{"compound": "ordered InP₀.₂₅Sb₀.₇₅", "space_group": "P4̄m2", "method": "DFT (LDA)", "remark": "doubtful: it includes the strain energy of another functional's geometry", "E_form [eV per atom]": -0.08}